amorphous In-Ga-Zn oxide (In:Ga:Zn = 1:4:1), O atom (bonded to 1 In and 2 Ga at 1.85 to 2.11 Å), defect-free, quenched sample 3 | HSE06 on r2SCAN geometries (remark: such values missed their lab check; a learned potential made the glass) | quadrupole coupling C_Q of ¹⁷O 5.67 MHz
amorphous In-Ga oxide (In:Ga = 1:1), O atom (bonded to 1 In and 2 Ga; 3.02 Å from the defect) at an O vacancy with one H 3.2 Å away (charge -1; as H on metal; the missing O was bonded to 1 In and 2 Ga; the metals nearest to the vacant site are In at 1.7 Å, Ga at 1.7 Å, Ga at 2.2 Å, Ga at 2.6 Å and Ga at 3.5 Å) | r²SCAN (remark: such values missed their lab check; a learned potential made the glass; metals trap two of the electrons, and in HSE06 such forms are almost never as stable as charge +1; includes a lasting rearrangement of the glass) | quadrupole coupling C_Q of ¹⁷O 5.11 MHz | field-gradient asymmetry η 0.44
amorphous Ga-Zn oxide (Ga:Zn = 1:1), O atom (bonded to 1 Ga and 2 Zn; 2.89 Å from the defect) at an O vacancy (charge 0; the missing O was bonded to 2 Ga and 1 Zn; nearest metals Ga at 1.5 Å, Ga at 1.6 Å, Zn at 2.3 Å, Zn at 3.3 Å and Ga at 3.6 Å) | HSE06 on r2SCAN geometries (remark: such values missed their lab check; a learned potential made the glass) | quadrupole coupling C_Q of ¹⁷O 6.08 MHz
amorphous ternary oxide containing indium and gallium in a mole ratio of 1 to 2, O atom (bonded to 1 In and 2 Ga; 3.02 Å from the defect) at interstitial H (charge +1; as a hydroxyl; nearest metals Ga at 2.4 Å, In at 2.6 Å, In at 2.7 Å, In at 3.0 Å and Ga at 3.1 Å) | LAK on r2SCAN geometries (remark: such values missed their lab check; a learned potential made the glass) | quadrupole coupling C_Q of ¹⁷O 4.47 MHz
amorphous InGaZnO_x (In/Ga/Zn molar ratio 3/2/1), O atom (bonded to 1 In and 2 Ga; 3.09 Å from the defect) at an O vacancy holding one H (charge +1; as H on metal; the missing O was bonded to 2 In, 1 Ga and 1 Zn; nearest metals Ga at 1.8 Å, Zn at 2.1 Å, In at 2.2 Å, In at 2.5 Å and In at 3.4 Å) | LAK on r2SCAN geometries (remark: such values missed their lab check; a learned potential made the glass) | quadrupole coupling C_Q of ¹⁷O 3.84 MHz
amorphous InGaZnO_x (In/Ga/Zn molar ratio 2/1/1), O atom (bonded to 3 In; to 4 In without the defect; 3.29 Å from the defect) at interstitial H (charge +1; as a hydroxyl; nearest metals Zn at 2.6 Å, In at 2.7 Å, In at 3.0 Å, In at 3.0 Å and In at 3.0 Å) | LAK on r2SCAN geometries (remark: such values missed their lab check; a learned potential made the glass; includes a lasting rearrangement of the glass) | quadrupole coupling C_Q of ¹⁷O 5.02 MHz
amorphous InGaZnO_x (In/Ga/Zn molar ratio 2/3/1), O atom (bonded to 2 In and 1 Zn at 1.96 to 2.08 Å), defect-free, quenched sample 7 | r²SCAN (remark: such values missed their lab check; a learned potential made the glass) | quadrupole coupling C_Q of ¹⁷O 4.80 MHz | field-gradient asymmetry η 0.53
amorphous ternary oxide containing indium and gallium in a mole ratio of 2 to 1, O atom (bonded to 2 In and 1 Ga; 3.40 Å from the defect) at interstitial H (charge -1; as H on metal; nearest metals In at 1.8 Å, In at 2.0 Å, Ga at 2.4 Å, Ga at 3.3 Å and Ga at 3.6 Å) | LAK on r2SCAN geometries (remark: such values missed their lab check; a learned potential made the glass; usually not the lowest form at this charge) | quadrupole coupling C_Q of ¹⁷O 4.84 MHz
amorphous ternary oxide containing gallium and zinc in a mole ratio of 1 to 2, O atom (bonded to 1 Ga and 2 Zn; 3.13 Å from the defect) at an O vacancy holding two H (charge 0; as two H on metals; the missing O was bonded to 1 Ga and 3 Zn; nearest metals Ga at 1.7 Å, Zn at 2.2 Å, Zn at 2.4 Å, Zn at 2.5 Å and Zn at 3.3 Å) | HSE06 on r2SCAN geometries (remark: such values missed their lab check; a learned potential made the glass; includes a lasting rearrangement of the glass) | quadrupole coupling C_Q of ¹⁷O 4.98 MHz
amorphous In-Zn oxide (In:Zn = 1:3), O atom (bonded to 2 In and 2 Zn; 3.85 Å from the defect) at an O vacancy (charge +2; the missing O was bonded to 4 Zn; nearest metals Zn at 1.8 Å, Zn at 1.9 Å, Zn at 2.0 Å, Zn at 2.1 Å and Zn at 3.0 Å) | HSE06 on r2SCAN geometries (remark: such values missed their lab check; a learned potential made the glass) | quadrupole coupling C_Q of ¹⁷O -3.40 MHz
amorphous InGaZnO_x (In/Ga/Zn molar ratio 1/3/2), O atom (bonded to 2 Ga and 2 Zn at 1.92 to 2.14 Å), defect-free, quenched sample 8 | r²SCAN (remark: such values missed their lab check; a learned potential made the glass) | quadrupole coupling C_Q of ¹⁷O 2.49 MHz | field-gradient asymmetry η 0.57
amorphous InGaZnO_x (In/Ga/Zn molar ratio 3/1/1), O atom (bonded to 3 In and 1 Ga; 2.71 Å from the defect) at an O vacancy with one H 2.7 Å away (charge -1; as H on metal; the missing O was bonded to 4 In; the metals nearest to the vacant site are In at 1.9 Å, In at 2.3 Å, In at 2.6 Å, In at 2.7 Å and In at 2.8 Å) | LAK on r2SCAN geometries (remark: such values missed their lab check; a learned potential made the glass; it may ionize in a larger cell; metals trap two of the electrons, and in HSE06 such forms are almost never as stable as charge +1) | quadrupole coupling C_Q of ¹⁷O -2.76 MHz
amorphous ternary oxide containing indium and zinc in a mole ratio of 2 to 1, O atom (bonded to 4 In; 3.44 Å from the defect) at an O vacancy holding one H (charge -1; as H on metal; the missing O was bonded to 3 In; nearest metals In at 1.9 Å, In at 2.0 Å, In at 2.7 Å, Zn at 3.0 Å and Zn at 3.1 Å) | LAK on r2SCAN geometries (remark: such values missed their lab check; a learned potential made the glass; it may ionize in a larger cell; metals trap two of the electrons, and in HSE06 such forms are almost never as stable as charge +1) | quadrupole coupling C_Q of ¹⁷O -1.56 MHz
amorphous InGaZnO4 (cooled at 270 K/ps), O atom (of a hydroxyl; neighbours Ga at 1.85 Å (which has 4 O), Zn at 2.00 Å (4 O); H at 0.974 Å; 0.97 Å from the defect) at interstitial H (charge +1; as a hydroxyl; nearest metals Ga at 2.4 Å, Zn at 2.5 Å, Ga at 3.2 Å, Ga at 3.3 Å and In at 3.4 Å) | HSE06 on r2SCAN geometries (remark: such values missed their lab check; a learned potential made the glass) | quadrupole coupling C_Q of ¹⁷O -6.37 MHz | field-gradient asymmetry η 0.58
amorphous InGaZnO_x (In/Ga/Zn molar ratio 2/1/2), O atom (bonded to 2 In, 1 Ga and 1 Zn; 3.22 Å from the defect) at an O vacancy (charge +2; the missing O was bonded to 1 In, 1 Ga and 2 Zn; nearest metals Ga at 2.1 Å, Zn at 2.4 Å, In at 2.6 Å, Zn at 2.8 Å and In at 3.1 Å) | LAK on r2SCAN geometries (remark: such values missed their lab check; a learned potential made the glass; includes a lasting rearrangement of the glass; the sign means little, as η is near 1) | quadrupole coupling C_Q of ¹⁷O -1.49 MHz
amorphous ternary oxide containing gallium and zinc in a mole ratio of 2 to 1, O atom (bonded to 2 Ga and 1 Zn; 2.35 Å from the defect) at an O vacancy holding two H (charge +2; as one H on metal and a hydroxyl; the missing O was bonded to 2 Ga and 1 Zn; nearest metals Zn at 1.7 Å, Ga at 1.8 Å, Ga at 3.1 Å, Ga at 3.3 Å and Ga at 3.3 Å) | r²SCAN (remark: such values missed their lab check; a learned potential made the glass; includes a lasting rearrangement of the glass) | quadrupole coupling C_Q of ¹⁷O -3.97 MHz | field-gradient asymmetry η 0.56
amorphous-phase Ga2O3, O atom (bonded to 3 Ga; 2.83 Å from the defect) at an O vacancy (charge 0; the missing O was bonded to 3 Ga; nearest metals Ga at 1.4 Å, Ga at 1.6 Å, Ga at 2.3 Å, Ga at 3.1 Å and Ga at 3.6 Å) | LAK on r2SCAN geometries (remark: such values missed their lab check; a learned potential made the glass) | quadrupole coupling C_Q of ¹⁷O 5.96 MHz
amorphous InGaZnO_x (In/Ga/Zn molar ratio 1/2/1), O atom (bonded to 1 In, 1 Ga and 1 Zn; 2.84 Å from the defect) at an O vacancy holding one H (charge -1; as H on metal; the missing O was bonded to 1 In, 1 Ga and 1 Zn; nearest metals Zn at 1.7 Å, Ga at 1.9 Å, In at 2.6 Å, Ga at 3.0 Å and Ga at 3.4 Å) | HSE06 on r2SCAN geometries (remark: such values missed their lab check; a learned potential made the glass; it may ionize in a larger cell; metals trap two of the electrons, and in HSE06 such forms are almost never as stable as charge +1) | quadrupole coupling C_Q of ¹⁷O 5.99 MHz
amorphous In-Ga oxide (In:Ga = 1:5), O atom (bonded to 3 Ga; 2.62 Å from the defect) at interstitial H (charge -1; as a hydroxyl; nearest metals Ga at 2.3 Å, Ga at 2.5 Å, Ga at 2.6 Å, Ga at 2.7 Å and Ga at 2.7 Å) | HSE06 on r2SCAN geometries (remark: such values missed their lab check; a learned potential made the glass; metals trap two of the electrons, and in HSE06 such forms are almost never as stable as charge +1; includes a lasting rearrangement of the glass) | quadrupole coupling C_Q of ¹⁷O 7.52 MHz
amorphous ternary oxide containing indium and zinc in a mole ratio of 1 to 1, O atom (bonded to 2 In and 2 Zn; 3.37 Å from the defect) at an O vacancy (charge +2; the missing O was bonded to 1 In and 2 Zn; nearest metals Zn at 2.0 Å, In at 2.1 Å, Zn at 2.4 Å, Zn at 3.4 Å and Zn at 3.4 Å) | r²SCAN (remark: such values missed their lab check; a learned potential made the glass; includes a lasting rearrangement of the glass) | quadrupole coupling C_Q of ¹⁷O -2.27 MHz | field-gradient asymmetry η 0.49
amorphous ternary oxide containing gallium and zinc in a mole ratio of 1 to 5, O atom (neighbours Zn at 1.97 Å (which has 4 O), Zn at 2.03 Å (4 O), Zn at 2.03 Å (4 O), Zn at 2.12 Å (4 O); 2.58 Å from the defect) at interstitial H (charge -1; as H on metal; nearest metals Zn at 1.5 Å, Zn at 2.0 Å, Zn at 2.7 Å, Zn at 2.8 Å and Zn at 3.0 Å) | HSE06 on r2SCAN geometries (remark: such values missed their lab check; a learned potential made the glass; usually not the lowest form at this charge) | quadrupole coupling C_Q of ¹⁷O 4.66 MHz | field-gradient asymmetry η 0.27
amorphous In-Ga-Zn oxide (In:Ga:Zn = 1:3:6), O atom (bonded to 1 Ga and 3 Zn; 3.12 Å from the defect) at an O vacancy (charge 0; the missing O was bonded to 1 In, 1 Ga and 2 Zn; nearest metals Zn at 1.6 Å, Zn at 1.7 Å, In at 2.2 Å, Ga at 2.4 Å and Zn at 2.8 Å) | LAK on r2SCAN geometries (remark: such values missed their lab check; a learned potential made the glass) | quadrupole coupling C_Q of ¹⁷O -3.09 MHz
amorphous In-Ga-Zn oxide (In:Ga:Zn = 2:1:3), O atom (bonded to 1 In and 2 Zn; 2.78 Å from the defect) at an O vacancy (charge +2; the missing O was bonded to 2 Ga and 2 Zn; nearest metals Ga at 2.1 Å, Zn at 2.2 Å, Zn at 2.4 Å, Ga at 2.4 Å and Zn at 3.2 Å) | r²SCAN (remark: such values missed their lab check; a learned potential made the glass) | quadrupole coupling C_Q of ¹⁷O 4.90 MHz | field-gradient asymmetry η 0.32
amorphous ternary oxide containing indium and zinc in a mole ratio of 1 to 2, O atom (bonded to 2 In and 2 Zn; 3.79 Å from the defect) at two interstitial H from a split H2 (charge 0; as one H on metal and a hydroxyl; the metals nearest to either H are Zn at 1.6 Å, Zn at 2.4 Å, Zn at 2.4 Å, Zn at 2.5 Å and In at 2.6 Å) | r²SCAN (remark: such values missed their lab check; a learned potential made the glass) | quadrupole coupling C_Q of ¹⁷O -1.30 MHz | field-gradient asymmetry η 0.77
amorphous ternary oxide containing gallium and zinc in a mole ratio of 5 to 1, O atom (bonded to 3 Ga; to 4 Ga without the defect; 3.03 Å from the defect) at an O vacancy holding one H (charge -1; as H on metal; the missing O was bonded to 3 Ga; nearest metals Ga at 1.9 Å, Ga at 2.0 Å, Ga at 2.5 Å, Ga at 2.9 Å and Zn at 3.0 Å) | HSE06 on r2SCAN geometries (remark: such values missed their lab check; a learned potential made the glass; metals trap two of the electrons; includes a lasting rearrangement of the glass) | quadrupole coupling C_Q of ¹⁷O 6.30 MHz
amorphous InGaZnO_x (In/Ga/Zn molar ratio 10/1/1), O atom (bonded to 2 In and 1 Zn; 3.08 Å from the defect) at an O vacancy holding two H (charge 0; as two H on metals; the missing O was bonded to 2 In and 1 Ga; nearest metals In at 1.8 Å, In at 2.1 Å, Ga at 2.9 Å, In at 3.2 Å and In at 3.5 Å) | LAK on r2SCAN geometries (remark: such values missed their lab check; a learned potential made the glass) | quadrupole coupling C_Q of ¹⁷O 3.98 MHz
amorphous-phase In2O3, O atom (neighbours In at 2.15 Å (which has 6 O), In at 2.17 Å (4 O), In at 2.18 Å (6 O), In at 2.24 Å (5 O); 2.6 Å from the defect) at an O vacancy with one H 2.1 Å away (charge -1; as H on metal; the missing O was bonded to 3 In; the metals nearest to the vacant site are In at 1.6 Å, In at 1.8 Å, In at 2.1 Å, In at 3.6 Å and In at 3.8 Å) | r²SCAN (remark: such values missed their lab check; a learned potential made the glass; it may ionize in a larger cell; metals trap two of the electrons, and in HSE06 such forms are almost never as stable as charge +1) | quadrupole coupling C_Q of ¹⁷O 2.11 MHz | field-gradient asymmetry η 0.70
amorphous InGaZnO_x (In/Ga/Zn molar ratio 1/1/2), O atom (bonded to 2 In and 2 Zn at 1.90 to 2.34 Å), defect-free, quenched sample 7 | HSE06 on r2SCAN geometries (remark: such values missed their lab check; a learned potential made the glass) | quadrupole coupling C_Q of ¹⁷O 2.75 MHz
amorphous InGaZnO_x (In/Ga/Zn molar ratio 1/1/4), O atom (bonded to 2 Ga and 1 Zn; 2.82 Å from the defect) at an O vacancy holding two H (charge 0; as two H on metals; the missing O was bonded to 1 In, 1 Ga and 2 Zn; nearest metals Ga at 1.8 Å, Zn at 2.1 Å, In at 2.4 Å, Zn at 2.6 Å and Ga at 3.3 Å) | HSE06 on r2SCAN geometries (remark: such values missed their lab check; a learned potential made the glass) | quadrupole coupling C_Q of ¹⁷O 4.36 MHz
amorphous ternary oxide containing indium and zinc in a mole ratio of 5 to 1, O atom (of a hydroxyl; neighbours Zn at 2.02 Å (which has 4 O), In at 2.19 Å (5 O), In at 2.35 Å (6 O); H at 0.988 Å; 0.99 Å from the defect) at two interstitial H from a split H2 (charge 0; as one H on metal and a hydroxyl; the metals nearest to either H are In at 1.8 Å, Zn at 2.3 Å, In at 2.6 Å, In at 2.8 Å and In at 3.2 Å) | HSE06 on r2SCAN geometries (remark: such values missed their lab check; a learned potential made the glass) | quadrupole coupling C_Q of ¹⁷O -4.31 MHz | field-gradient asymmetry η 0.49